DFT results

* α-cristobalite SiO2(101) with 4.9 single silanols per nm², band of the Si-O stretch of OH bonded to Si (mixed with the bend of OH bonded to Si; motion of the slab's own bonds; the higher in wavenumber of 2 such; 2 modes per cell) at the reacting site after the step O-SiMe3* + AlMe2(OiPr) → O-AlMe(OiPr)* + SiMe4 (earlier: SiMe3(NMe2) binds at O-H and loses NMe2 as HNMe2), 1.6 nm² cell: rev-vdW-DF2 (remark: not checked against measurements; the product may have lower forms) IR intensity per cell with the field normal to the surface 86 km/mol